Compound & System & Theory & Remark & Quadrupole interaction constant C_Q of the ⁷¹Ga nucleus [MHz] \\
\hline
Ga2O3 in the amorphous phase & Ga atom (bonded to 4 O at 1.81 to 1.87 Å) (the higher in coupling of 2 such), quenched sample no. 1, free of defects & LAK on r²SCAN geometries & such values missed their lab check; a learned potential made the glass & 19.2 \\